{"formula": "aqueous-phase conversion of [Ir(H2O)6]³⁺ to [Ir(C2H8N2)(H2O)4]³⁺ by uptake of neutral C2H8N2 and loss of 2 H2O", "case": "ligand, in any protonation state: ethylenediamine", "xc": "ωB97M-V/SMD//B3LYP-D4 with no outer waters", "remark": "this method missed its lab check; the method's mean absolute error on like measurements is 9.3 log units", "log stability constant (log₁₀ K) at 25 °C": 34.3, "standard Gibbs free energy of reaction at 25 °C [kJ/mol]": -195.9}
{"formula": "the aqueous equilibrium [Co(H2O)6]³⁺ + C3H4N2 ⇌ [Co(C3H4N2)(H2O)5]³⁺ + H2O", "case": "ligand, in any protonation state: imidazole", "xc": "DLPNO-CCSD(T)/CBS//B3LYP-D4 plus ωB97M-V/SMD solvation with no outer waters", "remark": "the same calculation in ωB97M-V/SMD missed its lab check; the method's mean absolute error on like measurements is 9.5 log units; a species may have a lower form", "log stability constant (log₁₀ K) at 25 °C": 12.1}
{"formula": "CH2N5⁻ binding to [Ir(H2O)6]³⁺ in water (giving [Ir(CH3N5)(OH)(H2O)4]²⁺ + H2O)", "case": "ligand, in any protonation state: 5-aminotetrazolate", "xc": "r²SCAN-D4/SMD//B3LYP-D4 with 12 explicit outer waters", "remark": "the same calculation in ωB97M-V/SMD missed its lab check; the method's mean absolute error on like measurements is 2.9 log units; a structure keeps a stray imaginary mode", "log stability constant (log₁₀ K) at 25 °C": 12.2}
{"formula": "reaction of aqueous [Ca(H2O)8]2+ with Br- to form [CaBr(H2O)6]+ and 2 H2O", "xc": "ωB97M-V/SMD//B3LYP-D4 with 12 explicit outer waters", "remark": "this method missed its lab check; the method's mean absolute error on like measurements is 2.5 log units; a species may have a lower form", "log stability constant (log₁₀ K) at 25 °C": -2.4, "standard Gibbs free energy of reaction at 25 °C [kJ/mol]": 13.7}